Calculated properties

We ran r²SCAN on Mg4ZnCdO6 [Pm, monoclinic] ((001) plane strained biaxially by +1%, remaining dimensions unchanged) (remark: doubtful) and found that its hole effective mass (harmonic mean over directions) is 1.656 mₑ.
We ran PET-OMat-S (machine-learned potential) on PbSiS4 [I-4, tetragonal] (remark: doubtful: it relaxed to a cell whose proportions differ from the given one's by over 8%) and found that its formation energy per atom is -0.33 eV/atom.